Calculated properties

At the DFT-PBE level, Al1 Ge2 Sn1 Y2 [C2/m, monoclinic] shows a unit-cell parameter a of 10.46 Å, a cell parameter along the b axis of 4.249 Å, a unit cell dimension c of 6.017 Å, a crystallographic density D_x of 5.832 g/cm^3, a mean nearest-neighbour distance of 2.874 Å and a β (conventional cell) of 93.30 °.
According to PBE+D3(BJ), Hf1 S2 Te1 [P21/m, monoclinic] has a unit-cell parameter a of 5.053 Å, a cell parameter along the b axis of 3.707 Å, a unit cell dimension c of 9.595 Å, a crystallographic density D_x of 7.001 g/cm^3, a mean nearest-neighbour distance of 2.580 Å and a β (conventional cell) of 102.3 °.